tetragonal CrIrO4 (space group I41md), neutral O vacancy, O-rich growth conditions by DFT-r2SCAN -> formation energy 3.6 eV
rhombohedral yttrium oxyfluoride (space group R-3m), (0001) surface plane by DFT-r2SCAN -> ionization energy 6.7 eV
Ag2HfTe3 (space group C2/m), (10-1) surface by r2SCAN+rVV10 -> surface energy 0.4 J/m2
rhombohedral CdInAsS (space group R3m) by DFT-r2SCAN -> volume 27 Å³/atom